Computed values

wurtzite ZnO [P63mc], Cu on Zn's site next to N on O's site, charge 0, spin 1, about C1 symmetry, nucleus: Zn with 1 N at 1.96 Å and 3 O at 1.97 to 2.00 Å, 3.16 Å from the atom with the most spin by DD-PBE0 on HSE06 geometries -> quadrupole coupling eQVzz/h of ⁶⁷Zn -10.1 MHz, net spin on the atom (in its Voronoi cell) 0.019 electrons